compound & space group & case & functional & remark & result & observed \\
\hline
Ni5ZnSi2 & Cmmm & - & r2SCAN meta-GGA & - & volume 11 Å³ per atom & - \\
Zr2Ta2GaB6 & P-6m2 & substrate: AlN(0001) & r2SCAN meta-GGA & - & strain at the best simple match to AlN(0001) 0.6 %; strain at the best match to AlN(0001) that keeps its symmetry 0.6 %; strain at the best simple match to AlN(0001) that keeps its symmetry 0.6 %; smallest cell that fits AlN(0001) within 2% 8 Å² & - \\
monolayer HfS2 on PdTe2 & - & - & r2SCAN+rVV10 with HSE06 band edges & this method failed a lab check: a barrier's change between two contacts, against spectra & electron barrier 0.289 eV; hole barrier 1.76 eV & - \\
ordered Hf$_{0.875}$Zr$_{0.125}$O$_{2}$ & #111 & - & r2SCAN meta-GGA & - & strain at the best match to Ge(001) that keeps its symmetry 0.4 %; smallest cell that fits Ge(001) within 2% 32 Å²; strain at the best simple match to Ge(001) that keeps its symmetry 0.4 %; strain at the best simple match to Ge(001) 0.4 % & - \\
BaTe(100) [Fm$\bar{3}$m]/SrO$_{2}$(001) [I4/mmm] heterojunction & - & - & r2SCAN+rVV10 with HSE06 band edges & - & valence offset (film less substrate) 1.95 eV; conduction offset (film less substrate) -0.708 eV & - \\
MoS$_{2}$(0001) [P6$_{3}$/mmc]/AlInP$_{2}$(100) [P$\bar{4}$m2] [zincblende (110)] heterojunction, fit 3 & - & - & r2SCAN+rVV10 with HSE06 band edges & - & valence offset (film less substrate) -0.103 eV; conduction offset (film less substrate) -0.843 eV & - \\
Al2Si3C4O & Cmc21 & - & r2SCAN+rVV10 & - & bulk modulus 203 GPa & - \\
hexagonal La2O3 & P-3m1 & - & HSE06 hybrid DFT & - & calculated least direct gap 5.42 eV; calculated band gap with spin-orbit coupling 5.27 eV & band gap 5.5 eV; La2O3 (C-form, Ia-3): optical gap 5.6 eV (film, onset of strong absorption, UV absorption edge) \\
Ti5Si4 & Pnma & - & r2SCAN meta-GGA & - & volume 15 Å³ per atom & - \\
SrSnO$_{3}$(010) [Pnma] grown on HfO$_{2}$(001) [P4$_{2}$/nmc] & - & - & r2SCAN+rVV10 & - & work of separation 1.65 J/m²; shortest distance across 1.97 Å; interface dipole -0.765 eV & - \\
W(110)/lithium niobate-type LiTaO$_{3}$(10$\bar{1}$0) & - & - & r2SCAN+rVV10 with HSE06 band edges & - & electron barrier 1.02 eV & - \\
NaCuSi3S7 & P31 & (10-11) surface & r2SCAN meta-GGA & - & surface energy 0.4 J/m² & - \\